DFT results

AgAlGe2Se4 in P21/c by hybrid DFT (HSE06) -> calculated minimum direct band gap 2.37 eV, calculated E_gap with SO coupling 2.14 eV
SrY2Ga2O5S2 in I4/mmm by hybrid DFT (HSE06) -> calculated minimum direct band gap 3.46 eV
calcium manganese tin oxide (Ca3Mn3SnO8) in R-3m by hybrid DFT (HSE06) -> calculated minimum direct band gap 3.45 eV, calculated density 4.52 g/cm3, energy relative to the most stable decomposition products 60 meV/atom
magnesium gallium oxide (Mg3Ga4O9) in C2/m by hybrid DFT (HSE06) -> calculated minimum direct band gap 3.96 eV, calculated E_gap with SO coupling 3.96 eV, calculated density 5.06 g/cm3, energy relative to the most stable decomposition products 37 meV/atom